First-principles data

Task: estimate the r2SCAN result for pre-perovskite PTO (at 5 GPa).
Answer: hole effective mass (harmonic mean over directions) 1.056 mₑ